La2Si2O7 in the amorphous state, one H2O molecule, at one cell's bottleneck, in a ring of 2 La, 3 Si and 5 O atoms, centred 1.6 Å from the nearest atom of the undisturbed glass, closest contact H to O 1.39 Å / transition-state theory on r²SCAN+rVV10 (remark: not checked against measurements; a learned potential made the glass; bonds of the glass change; may hold only below about 10^-4 Pa; for the intact gas, which may also react with the glass; a lower path may be missing; uncertain by an order of magnitude or more; a real film may be far more permeable) / base-10 logarithm of the gas permeability of that cell in mol/(m·s·Pa) at 25 °C in the dilute limit: -33.7
monoclinic ZrO2, Ti(Zr)–C(O) center, charge -1, spin 1/2, on the O site with 4 Zr at a mean 2.21 Å, about C1 symmetry, nucleus: Ti with 6 O at 1.91 to 2.42 Å and 1 C at 1.99 Å, part of the defect, 1.99 Å from the atom with the most spin / r²SCAN on HSE06 geometries (remark: this charge is never the stable one) / N↑ − N↓ in the atom's Voronoi cell: -0.023 electrons
a 3-atom Co cluster on Si(100)-(2×1), with one OH and one H on each dimer, and every OH on the same side of the row, lowest form found, including any reaction with the surface / r²SCAN+rVV10 (remark: this method missed its lab check; an atom lies within the surface; may include a change of the surface itself; the lowest form lies wholly beneath the top layer; it reacts with the surface, and a lower structure may well be missing) / cluster binding energy per atom vs. separated adatoms on the surface (positive = bound): -0.03 eV
the aqueous cleavage of the Si-N bond of Si(NH2)2F-NHSiH3 (a cluster model of silicon nitride) by HF2⁻, 6 further explicit waters, etchant at 1 mol/L, associative path / ωB97M-V/SMD//B3LYP-D4 (remark: this method missed its lab check) / E_elec of the Si–O bond-forming transition state TS2 relative to the sum of the isolated reactant energies: -38.6 kJ/mol / electronic energy of the adduct intermediate IM2 with respect to the separated reactants: -56.2 kJ/mol / TS3 electronic energy relative to the sum of the isolated reactant energies (2-fold H transfer): -45.8 kJ/mol
Mg diffusion along the Σ5 (310)[001] symmetric tilt grain boundary in fcc Al / DFT-r2SCAN (remark: this method missed its lab check) / energy of Mg in the substitutional position above its ground-state configuration there: 0.00 eV / relative energy of the substitutional Mg–vacancy pair on Al sites, referenced to the most stable Mg state there: 0.56 eV / energy penalty for Mg as an interstitial or interstitialcy relative to its most stable state there: 0.47 eV
clean Co(0001), N atom (in C6H18N3Ti; bonded to 2 C and Ti, and to Co of the surface) of the adsorbed product of the step Ti(NMe2)4 → Ti(NMe2)3* + NMe2*, at a coverage of 1.19/nm² / PBEsol ΔSCF on r²SCAN+rVV10 geometries (remark: not checked against measurements; the product may have lower forms) / N 1s binding energy shift with respect to N bound to 2 C and one Ti in gas-phase TDMAT (work function of the adsorbate-free surface added): 0.57 eV
P-doped ZnSe (F-43m, 6.9×10²⁰ cm⁻³, 3.12% of Se sites substituted), neutral dopants arranged periodically, fixed undoped r2SCAN cell, without spin-orbit interaction / LAK on r²SCAN geometries (remark: not checked against measurements) / E_VBM − E_F (pristine host, rigid bands, equal hole concentration): 0.141 eV / rigid-band DOS at E_F of the host at the same p-type carrier concentration: 7.4e+21 per eV per cm³
clean (100) facet of TiN, ordered monolayer of the phosphonic acid C11H26NO3P (R-PO(OH)2 → RPO3H* + ½ H2, R = 11-aminoundecyl), 3.74 molecules/nm², 1 per cell / rev-vdW-DF2 (remark: this kind of calculation missed its lab check; such changes were mostly too negative) / change in work function after coating (Δφ): -0.19 eV
cubic La2O3 (Ia-3), Ag(i) center / DFT-HSE06 (remark: a lower state may be missing; the carriers may be the host's own; less sure for a partly filled d or f shell; r2SCAN misplaces the host's 4f levels; the host's gap may be too narrow; this method missed its lab check) / E(-1/+1) - E_VBM: 4.05 eV / E_CBM - E(-1/+1): 0.90 eV
hydroxylated (101) face of α-cristobalite SiO2 with 4.9 OH nm⁻² present as single silanols, gain peak (mostly the Si-O stretch of O bonded to Hf and Si) in the infrared difference spectrum (after less before, reacting groups only, field normal to the surface, 20 cm-1 line width) of the step O-H* + Hf(OiPr)4 → O-Hf(OiPr)3* + iPrOH, slab model with a cell area of 1.6 nm² / r²SCAN+rVV10 (remark: such values missed their lab check in r2SCAN+rVV10; the product may have lower forms) / ν̃_harm: 1064 1/cm
α-PdCl2, (110) surface, reaction Pd(N2H4)* + N2H4(g) → Pd(N2H4)2* at a top Pd atom (originally bonded to 4 Cl), in-plane supercell area: 1.55 nm2 / RPBE//r²SCAN+rVV10 (remark: not checked against measurements) / reaction energy of ligand uptake: -0.96 eV
V_O + S near the interface of a-SiO2 on a-InGaZnO4, 0.3 Å into the a-SiO2 from interface 1 / DFT-HSE06 (remark: one site in one model; a nearby site is lower; a lower state of another sort isn't counted; not checked against measurements) / detachment energy of sulfur as a free atom when the Fermi level lies at the conduction band edge of amorphous InGaZnO4: 4.01 eV